Computed values

Task: estimate the DFT (PBEsol) result for Ru2Ni3Pt5Pd2 (space group Imm2).
Answer: average distance from Ni to its 12 nearest neighbors 2.673 Å

Task: estimate the DFT (PBEsol) result for intermetallic Fe$_{3}$Ni$_{4}$Pd (space group No. 65).
Answer: average distance from Ni to its 12 nearest neighbors 2.519 Å